Simulation summary

tetragonal MgPbO2 (space group P4mm) by PBE+D3(BJ) → lowest optical-branch frequency at the BZ center (negative for an imaginary mode) 180.2 cm-1
cubic CsCaH3 (space group Pm-3m), +2% biaxial strain in the (111) plane by HSE06@PBE → computed VBM–CBM gap 4.22 eV